First-principles data

[PBEsol (partly with r²SCAN force constants) + T-matrix and Boltzmann transport] ZnInGaO4 (space group R3m), Mg on In's site, ordered model, charge -1, no free-carrier scattering, 1e20 defects/cm³, 300 K, relaxation-time approximation (remark: the same calculation in r2SCAN missed its lab check on dopants that give free carriers; the defect's scattering is probably a little low; the real, disordered material conducts heat much less well): MFP below which phonons contribute 50% of the lattice thermal conductivity = 180 nm